First-principles data

With HSE06, we obtain for a Ga dangling bond (backed by two As and one O) with Si in place of the Ga near the interface of Al2O3 on cation-terminated In0.5Ga0.5As(001) (distance into In0.5Ga0.5As from interface 1: 0.4 Å (upper cation-terminated (001) face of In0.5Ga0.5As, Al2O3 overlayer)) (remark: one site in one model; a metastable level; a nearby site is lower; a lower state of another sort isn't counted; this method missed its lab check) an ε(-1/-2) − E_VBM, In0.5Ga0.5As of 0.42 eV.